Calculated properties

formula & space group & case & theory & surface energy [J/m²] \\
\hline
cubic BAs & F-43m & (110) surface, 5.1 Å film & PBE & 1.5 \\